Computed values

Fe3Co2Ni [P-3m1] | r²SCAN | mean atomic volume 11.4 Å^3/atom
C10H10Cl2CdN6O2 [No. 2], at 1 GPa | r2SCAN+D3(BJ) | mean atomic volume 10.1 Å^3/atom
Cu2 La2 S5 [No. 84] | r²SCAN | mean atomic volume 22.2 Å^3/atom
Co1 Nb5 Si2 [No. 115] | optB86b-vdW | mean atomic volume 15.5 Å^3/atom
Nd2Ru2Al [Immm], at 5 GPa | CHGNet 0.3.0 (machine-learned potential) (remark: doubtful: it relaxed to a cell whose proportions differ from the given one's by over 8%) | mean atomic volume 20.3 Å^3/atom
As3 Cs1 Mg1 Zn3 [No. 25] | GGA-PBEsol | mean atomic volume 23.4 Å^3/atom
cerium disilicide [No. 141] | GGA-PBEsol | mean atomic volume 19.2 Å^3/atom
MgRhCo2C [P4/mmm] | SevenNet-0 (machine-learned potential) | mean atomic volume 11.8 Å^3/atom
Cd1 H3 I3 S1 [No. 1] | r2SCAN+D3(BJ) | mean atomic volume 28.9 Å^3/atom
Ni3Al [Cmmm] | HSE03 | mean atomic volume 11.0 Å^3/atom
Ge4 Pd3 Sr2 Zn1 [No. 115] | r²SCAN | mean atomic volume 19.8 Å^3/atom
B1 N4 Sc1 Y2 [No. 47] | GGA-PBEsol | mean atomic volume 12.0 Å^3/atom